[r²SCAN+rVV10] La-doped polar orthorhombic Hf0.5Zr0.5O2 (Pca2₁) with La on 12.5% of cation sites and charge-compensating vacancies on 3.12% of O sites, (111) layer biaxially strained by +2%, one Hf14Zr14La4O62 quasirandom cell, no configurational averaging (remark: the polar phase is strongly distorted): mean Z* of La = 4.24 e, mean Z* of Hf = 5.24 e, mean Z* of Zr = 5.24 e, mean Z* of O = -2.64 e
[r²SCAN+rVV10] La-doped polar orthorhombic ZrO2 (Pca2₁) with La on 6.25% of cation sites and charge-compensating vacancies on 1.56% of O sites, (111) layer biaxially strained by +2%, one Zr30La2O63 quasirandom cell, no configurational averaging: mean Z* of La = 4.29 e, mean Z* of Zr = 5.35 e, mean Z* of O = -2.68 e
[r²SCAN+rVV10] P21/c monoclinic phase of Hf0.5Zr0.5O2 with La dopants at 6.25% of cation sites and charge-neutralizing O vacancies at 1.56% of sites, in-plane lattice fixed to the polar phase's (001) plane at -2% biaxial strain, most stable orientation of this phase, one Hf15Zr15La2O63 special quasirandom structure: mean Z* of La = 4.34 e, mean Z* of Hf = 5.17 e, mean Z* of Zr = 5.24 e, mean Z* of O = -2.62 e
[r²SCAN+rVV10] lanthanum-doped monoclinic ZrO2, S.G. P21/c, 6.25% cation-site doping, O-site vacancies 1.56% compensating and 3.12% uncompensated, cell and ions relaxed to zero stress, single Zr30La2O61 SQS cell: mean Z* of La = 4.04 e, mean Z* of Zr = 5.20 e, mean Z* of O = -2.69 e
[r²SCAN+rVV10] La,Gd-codoped m-HfO2 (P21/c), 3.12% La and 3.12% Gd per cation site, compensating V_O on 1.56% of O sites, cell and ions relaxed to zero stress, single Hf30LaGdO63 SQS cell: mean Z* of La = 4.32 e, mean Z* of Hf = 5.12 e, mean Z* of Gd = 3.97 e, mean Z* of O = -2.57 e
[r²SCAN+rVV10] Hf0.5Zr0.5O2 in the tetragonal P42/nmc phase with 6.25% lanthanum and 6.25% tantalum substitution on the cation sublattice, in-plane lattice fixed to the polar phase's (001) plane at -2% biaxial strain, most stable orientation of this phase, one Hf14Zr14La2Ta2O64 special quasirandom structure: mean Z* of La = 4.27 e, mean Z* of Hf = 5.32 e, mean Z* of Zr = 5.40 e, mean Z* of Ta = 6.09 e, mean Z* of O = -2.67 e
[r²SCAN+rVV10] La-substituted polar orthorhombic Hf0.5Zr0.5O2 with La on 6.25% of cation sites, having compensating vacancies on 1.56% and uncompensated vacancies on 1.56% of its O sites, cell and ions relaxed to zero stress, single Hf15Zr15La2O62 SQS cell (remark: the gap is narrow, which makes responses unsure): mean Z* of La = 3.97 e, mean Z* of Hf = 5.28 e, mean Z* of Zr = 5.22 e, mean Z* of O = -2.67 e
[r²SCAN+rVV10] monoclinic (P21/c) HfO2 with La on 6.25% of the cation sites and Nb on 6.25% of the cation sites, clamped to the polar phase's (001) plane at +2% biaxial strain, in its own lowest orientation, one quasi-random Hf28La2Nb2O64 cell: mean Z* of La = 4.32 e, mean Z* of Hf = 5.18 e, mean Z* of Nb = 6.20 e, mean Z* of O = -2.59 e
[r²SCAN+rVV10] lanthanum-doped monoclinic HfO2, S.G. P21/c, 6.25% cation-site doping, O-site vacancies 1.56% compensating and 1.56% uncompensated, cell and ions relaxed to zero stress, single Hf30La2O62 SQS cell: mean Z* of La = 3.99 e, mean Z* of Hf = 5.09 e, mean Z* of O = -2.59 e
[r²SCAN+rVV10] ZrO2 in the tetragonal P42/nmc phase with 6.25% lanthanum and 6.25% tantalum substitution on the cation sublattice, in-plane lattice fixed to the polar phase's (001) plane at 0% biaxial strain, most stable orientation of this phase, one Zr28La2Ta2O64 special quasirandom structure: mean Z* of La = 4.28 e, mean Z* of Zr = 5.44 e, mean Z* of Ta = 6.19 e, mean Z* of O = -2.71 e
[r²SCAN+rVV10] HfO2 in the tetragonal P42/nmc phase with 3.12% lanthanum and 3.12% tantalum substitution on the cation sublattice, cell and ions relaxed to zero stress, single Hf30LaTaO64 SQS cell (remark: the tetragonal cell is distorted, and is tetragonal only on average): mean Z* of La = 4.23 e, mean Z* of Hf = 5.25 e, mean Z* of Ta = 6.13 e, mean Z* of O = -2.62 e
[r²SCAN+rVV10] La,Ge-codoped polar orthorhombic (Pca2_1) Hf0.5Zr0.5O2 with La on 6.25% and Ge on 3.12% of the cation sites and compensating vacancies on 1.56% of the O sites, cell and ions relaxed to zero stress, single Zr15Hf14La2GeO63 SQS cell: mean Z* of La = 4.31 e, mean Z* of Hf = 5.21 e, mean Z* of Zr = 5.31 e, mean Z* of Ge = 3.87 e, mean Z* of O = -2.62 e
[r²SCAN+rVV10] tetragonal (P42/nmc) ZrO2 with La on 12.5% of the cation sites and F on 6.25% of the anion sites, stress-free, one quasi-random Zr28La4O60F4 cell (remark: the tetragonal cell is distorted, and is tetragonal only on average): mean Z* of La = 4.24 e, mean Z* of Zr = 5.37 e, mean Z* of F = -1.58 e, mean Z* of O = -2.68 e
[r²SCAN+rVV10] polar Pca2₁ ZrO2 with cation-site La and anion-site Cl fractions of 3.12% and 1.56% respectively, cell and ions relaxed to zero stress, single Zr31LaO63Cl SQS cell: mean Z* of La = 4.34 e, mean Z* of Zr = 5.36 e, mean Z* of O = -2.69 e, mean Z* of Cl = -1.16 e
[r²SCAN+rVV10] tetragonal (P42/nmc) ZrO2 with La on 3.12% of the cation sites and Nb on 3.12% of the cation sites, stress-free, one quasi-random Zr30LaNbO64 cell: mean Z* of La = 4.26 e, mean Z* of Zr = 5.46 e, mean Z* of Nb = 6.02 e, mean Z* of O = -2.72 e
[r²SCAN+rVV10] polar Pca2₁ Hf0.5Zr0.5O2 with cation-site La and anion-site F fractions of 6.25% and 3.12% respectively, cell and ions relaxed to zero stress, single Hf15Zr15La2O62F2 SQS cell: mean Z* of La = 4.35 e, mean Z* of Hf = 5.22 e, mean Z* of Zr = 5.30 e, mean Z* of O = -2.63 e, mean Z* of F = -1.59 e
[r²SCAN+rVV10] tetragonal (P42/nmc) Hf0.5Zr0.5O2 with La on 6.25% of the cation sites, Ga on 6.25% of the cation sites and compensating vacancies on 3.12% of the O sites, stress-free, one quasi-random Hf14Zr14La2Ga2O62 cell (remark: the tetragonal cell is distorted, and is tetragonal only on average; the cell is held, and may deform if free): mean Z* of La = 4.26 e, mean Z* of Hf = 5.23 e, mean Z* of Zr = 5.30 e, mean Z* of Ga = 3.26 e, mean Z* of O = -2.62 e
[r²SCAN+rVV10] tetragonal P42/nmc ZrO2 with La substituting 12.5% of the cation sites and charge-compensating vacancies on 3.12% of the O sites, in-plane lattice fixed to the polar phase's (111) plane at +2% biaxial strain, most stable orientation of this phase, one Zr28La4O62 special quasirandom structure (remark: the tetragonal cell is distorted, and is tetragonal only on average): mean Z* of La = 4.22 e, mean Z* of Zr = 5.32 e, mean Z* of O = -2.67 e
[r²SCAN+rVV10] polar orthorhombic (Pca21) Hf0.75Zr0.25O2 with La on 6.25% of the cation sites and compensating vacancies on 1.56% of the O sites, stress-free, one quasi-random Hf23Zr7La2O63 cell: mean Z* of La = 4.30 e, mean Z* of Hf = 5.20 e, mean Z* of Zr = 5.28 e, mean Z* of O = -2.62 e